Calculated properties

HfO2 [Pca21], Al on Hf's site, charge +1, spin 1, about C1 symmetry, nucleus: O with 1 Al at 2.02 Å and 2 Hf at 2.16 to 2.31 Å, with the most spin, mean of 2 alike by DFT-HSE06 (remark: a lower, rearranged state exists; the electron may be partly the host's own) → PAW-sphere p spin population of the atom 0.663 electrons
β-Si3N4 [P63/m], interstitial C, charge +3, spin 1/2, about Cs symmetry, nucleus: N with 1 C at 1.41 Å and 2 Si at 1.73 Å, 1.41 Å from the atom with the most spin by DFT-HSE06 → PAW-sphere p spin population of the atom 0.083 electrons
monoclinic ZrO2 [No. 14], Si atom occupying a Zr lattice site (Si_{Zr}), charge -1, spin 1/2, about C1 symmetry, nucleus: O with 1 Si at 1.67 Å and 2 Zr at 2.12 to 2.20 Å, 1.67 Å from the atom with the most spin by DFT-HSE06 → PAW-sphere p spin population of the atom 0.042 electrons
alpha-quartz SiO2 [No. 154], B atom occupying a Si lattice site (B_{Si}), charge +1, spin 1, about C2 symmetry, nucleus: O with 1 B at 1.47 Å and 1 Si at 1.69 Å, with the most spin, mean of 2 alike by DFT-HSE06 (remark: a lower, rearranged state exists; HSE06, which gave the structure, may spread the hole too far) → PAW-sphere p spin population of the atom 0.483 electrons
bixbyite In2O3 [No. 206], Fe atom occupying an In lattice site (Fe_{In}), charge +1, spin 2, on the In site with 6 O at a mean 2.19 Å, about C2 symmetry, nucleus: O with 3 In at 2.14 to 2.22 Å and 1 Fe at 2.15 Å, 2.15 Å from the atom with the most spin, mean of 2 alike by DFT-HSE06 → PAW-sphere p spin population of the atom 0.106 electrons
rutile TiO2, Ga atom occupying a Ti lattice site (Ga_{Ti}), charge +1, spin 1, about Cs symmetry, nucleus: O with 2 Ti at 1.89 to 1.99 Å and 1 Ga at 1.97 Å, 2.77 Å from the atom with the most spin, mean of 2 alike by DFT-HSE06 → PAW-sphere p spin population of the atom 0.027 electrons
rutile GeO2 [P42/mnm], vacancy of Ge, charge -3, spin 1/2, about C1 symmetry, nucleus: O with 3 Ge at 1.87 to 1.91 Å, 2.65 Å from the atom with the most spin by DFT-HSE06 → PAW-sphere p spin population of the atom 0.017 electrons
ordered Hf0.5Zr0.5O2 [No. 7], O vacancy defect complexed with a N atom occupying an O lattice site (Vac_{O}–N_{O}), polar orthorhombic phase, Hf and Zr in alternate (001) planes, charge 0, spin 1/2, on the O site with 1 Hf and 2 Zr at a mean 2.11 Å and the O site with 2 Hf and 2 Zr at a mean 2.19 Å, about C1 symmetry, nucleus: O with 2 Zr at 2.06 to 2.13 Å and 1 Hf at 2.14 Å, 2.13 Å from the atom with the most spin by DFT-HSE06 → PAW-sphere p spin population of the atom 0.012 electrons
sapphire (Al2O3), H in an interstitial position complexed with a Cl atom occupying an O lattice site (H_{i}–Cl_{O}), charge +1, spin 1/2, about C1 symmetry, nucleus: O with 4 Al at 1.86 to 1.98 Å and 1 H at 2.03 Å, 2.03 Å from the atom with the most spin by DFT-HSE06 (remark: this charge is never the stable one) → PAW-sphere p spin population of the atom 0.041 electrons
beta-Ga2O3 [C2/m], Fe on Ga's site, charge +1, spin 2, on the Ga site with 6 O at a mean 2.00 Å, about C1 symmetry, nucleus: O with 3 Ga at 1.90 to 2.18 Å and 1 Fe at 1.91 Å, 1.91 Å from the atom with the most spin by DFT-HSE06 (remark: the ground state is unsure) → PAW-sphere p spin population of the atom -0.038 electrons
MgO [Fm-3m], interstitial H, charge 0, spin 1/2, about Td symmetry, nucleus: O with 1 H at 1.93 Å and 6 Mg at 2.06 to 2.19 Å, 1.93 Å from the atom with the most spin, mean of 4 alike by DFT-HSE06 (remark: this charge is never the stable one) → PAW-sphere p spin population of the atom 0.093 electrons
zircon-type ZrSiO4, Si vacancy defect (Vac_{Si}), charge -1, spin 1/2, about C1 symmetry, nucleus: O with 2 Zr at 1.95 to 1.96 Å, 2.52 Å from the atom with the most spin by DFT-HSE06 (remark: the state is in doubt) → PAW-sphere p spin population of the atom 0.023 electrons